{"formula": "BaPdCu5P2", "sg": "P4/mmm", "xc": "r2SCAN", "avg. Bader vol. (Ba) [Å3]": 26.2, "avg. Bader vol. (Pd) [Å3]": 17.4, "avg. Bader vol. (Cu) [Å3]": 12.4, "avg. Bader vol. (P) [Å3]": 21.9}
{"formula": "triclinic MnGa2TeSe3", "sg": "P1", "xc": "r2SCAN+rVV10", "avg. Bader vol. (Mn) [Å3]": 15.8, "avg. Bader vol. (Ga) [Å3]": 15.4, "avg. Bader vol. (Te) [Å3]": 38.9, "avg. Bader vol. (Se) [Å3]": 32.8}
{"formula": "monoclinic YNiZn11", "sg": "C2/m", "xc": "r2SCAN", "avg. Bader vol. (Y) [Å3]": 15.7, "avg. Bader vol. (Ni) [Å3]": 13.7, "avg. Bader vol. (Zn) [Å3]": 14.7}
{"formula": "tetragonal Pd5Zn2Al", "sg": "I4/mmm", "xc": "r2SCAN", "avg. Bader vol. (Pd) [Å3]": 16.8, "avg. Bader vol. (Zn) [Å3]": 10.9, "avg. Bader vol. (Al) [Å3]": 7.8}
{"formula": "triclinic Pt7Cu4", "sg": "P1", "xc": "r2SCAN", "avg. Bader vol. (Pt) [Å3]": 16.2, "avg. Bader vol. (Cu) [Å3]": 10.4}
{"formula": "rhombohedral Sc2Te3", "sg": "R-3m", "xc": "r2SCAN+rVV10", "avg. Bader vol. (Sc) [Å3]": 12.0, "avg. Bader vol. (Te) [Å3]": 42.0}
{"formula": "BaRhZn2", "sg": "Cmcm", "xc": "r2SCAN", "avg. Bader vol. (Ba) [Å3]": 28.6, "avg. Bader vol. (Rh) [Å3]": 23.5, "avg. Bader vol. (Zn) [Å3]": 19.5}
{"formula": "tetragonal BaLa2Sb2", "sg": "P4/mbm", "xc": "r2SCAN+rVV10", "avg. Bader vol. (Ba) [Å3]": 34.0, "avg. Bader vol. (La) [Å3]": 27.5, "avg. Bader vol. (Sb) [Å3]": 42.6}
{"formula": "orthorhombic BaRh2Sn3", "sg": "Cmcm", "xc": "r2SCAN", "avg. Bader vol. (Ba) [Å3]": 27.9, "avg. Bader vol. (Rh) [Å3]": 21.0, "avg. Bader vol. (Sn) [Å3]": 23.7}
{"formula": "MgCdSe2", "sg": "P-4m2", "xc": "r2SCAN+rVV10", "avg. Bader vol. (Mg) [Å3]": 6.8, "avg. Bader vol. (Cd) [Å3]": 22.0, "avg. Bader vol. (Se) [Å3]": 39.9}
{"formula": "tetragonal YFe4Ge2", "sg": "P42/mnm", "xc": "r2SCAN", "avg. Bader vol. (Y) [Å3]": 15.2, "avg. Bader vol. (Fe) [Å3]": 13.2, "avg. Bader vol. (Ge) [Å3]": 19.1}
{"formula": "tetragonal ScV2Ga4", "sg": "I4/mmm", "xc": "r2SCAN", "avg. Bader vol. (Sc) [Å3]": 11.7, "avg. Bader vol. (V) [Å3]": 12.2, "avg. Bader vol. (Ga) [Å3]": 18.4}
{"formula": "monoclinic KSbCl6", "sg": "C2/c", "xc": "r2SCAN+rVV10", "avg. Bader vol. (K) [Å3]": 20.4, "avg. Bader vol. (Sb) [Å3]": 12.2, "avg. Bader vol. (Cl) [Å3]": 31.7}
{"formula": "orthorhombic Sc2HfRu2", "sg": "Cmmm", "xc": "r2SCAN", "avg. Bader vol. (Sc) [Å3]": 16.5, "avg. Bader vol. (Hf) [Å3]": 12.8, "avg. Bader vol. (Ru) [Å3]": 26.0}
{"formula": "cubic Mg4As3", "sg": "I-43d", "xc": "r2SCAN", "avg. Bader vol. (Mg) [Å3]": 6.3, "avg. Bader vol. (As) [Å3]": 36.8}
{"formula": "monoclinic FrMnHP3O10", "sg": "C2", "xc": "r2SCAN+U", "avg. Bader vol. (Fr) [Å3]": 42.2, "avg. Bader vol. (Mn) [Å3]": 7.8, "avg. Bader vol. (H) [Å3]": 1.1, "avg. Bader vol. (P) [Å3]": 2.9, "avg. Bader vol. (O) [Å3]": 16.7}